Calculations on the orthorhombic Co3La2 (110) surface (Cmce) (8.5 Å film) with PBEsol yield an average nearest-neighbor distance of 2.412 angstrom, a film thickness t from the outermost nuclear positions of 7.919 angstrom and a shortest nearest-neighbor distance of 2.239 angstrom.
With PBE, we obtain for Ni substituting for Fe in FeCu4Al5 (P4/mmm) (1 in 4) (remark: doubtful: it includes the strain energy of another functional's geometry) a substitution energy of -0.3 eV.